Cl at the asymmetric 52.2° grain boundary (3 -4 0)/(2 -11 10) (Σ75) in bcc W, lowest arrangement found, 2.66 solute atoms per nm²
functional: DFT-r2SCAN
remark: the solute changed the boundary's structure
closest Cl-W approach: 2.36 Å
mean Bader charge on solute Cl: -0.74 e
average Voronoi volume per Cl solute atom: 18.2 Å^3